DFT results

With r2SCAN, we obtain for YFe4Si2 in Pnnm, #58 a modulus of rigidity (G) of 76.6 GPa and a Young's modulus of 194 GPa.

With PBE, we obtain for CsVF3 in P6_3/mmc, #194 an average volume per atom of 19 Å³/atom.

Calculations on KHSiO3 in Cmce, #64 with r2SCAN+rVV10 yield a theoretical density of 2.53 g/cm3, an E_hull (compound itself excluded from the hull) of -24 meV/atom and an E_coh of 5.15 eV per atom.

Calculations on CaNi5GeSi2 in Cmcm with r2SCAN yield a theoretical energy gap of 0.0 eV.

With r2SCAN, we obtain for Cs2LiGaP2 in Ibam, #72 an ε_elec from r2SCAN of 6.37.

Calculations on HgPd2F6 in P2_1/m, #11 with r2SCAN yield a theoretical density of 6.33 g/cm3, an E_hull (compound itself excluded from the hull) of 45 meV/atom and an E_coh of 2.98 eV per atom.

Calculations on Cs2TlPCl6 in Fm-3m, #225 with HSE06 yield a theoretical smallest valence-to-conduction band separation at the same k-point of 1.66 eV.

With r2SCAN, we obtain for LiIn2AlF6 in Fm-3m, #225 a theoretical density of 4.69 g/cm3, an E_hull (compound itself excluded from the hull) of 90 meV/atom and an E_coh of 4.38 eV per atom.

With r2SCAN+U+rVV10 fit to orders, we obtain for Fe2OCl4 in Cmc2_1, #36 (transition: Néel) a Curie-Weiss temperature from energy mapping of -1160 K, a magnon band width W_mag (fit to spin configurations) of 104 meV and a spin-wave speed c from a spin model fitted to the energies of magnetic orderings of 30.4 km s⁻¹.

With HSEsol, we obtain for Ag4ZrS4 in I-42m, #121 a theoretical smallest valence-to-conduction band separation at the same k-point of 2.76 eV, a theoretical density of 5.33 g/cm3 and an E_hull (compound itself excluded from the hull) of 35 meV/atom.

Calculations on NaMgCl3 in R-3 with r2SCAN yield a modulus of rigidity (G) of 15 GPa and a Young's modulus of 39 GPa.

Calculations on Eu2CuAl4Ge2 in I4/mmm, #139 with r2SCAN yield a total magnetic moment per atom of 0.0 μB per atom.

Calculations on LiMgNi2H6 in Fm-3m, #225 with r2SCAN yield a total magnetic moment per atom of 0.0 μB per atom.

With PBE, we obtain for La2Ir3Si2 in Amm2 a bulk modulus B_0 of 139 GPa.

Calculations on CoMnF4 in P2/m, #10 with r2SCAN+U (remark: the magnetic order is undecided) yield a highest magnetic moment on any atom of 4.25 Bohr magnetons, a saturation magnetization of 0.32 T and a FM stabilisation energy against the most favourable competing order of -11 meV per magnetic atom.

Calculations on NaBeAsO4 in I-4, #82 with DD-r2SCANH with spin-orbit coupling yield a theoretical energy gap of 8.9 eV.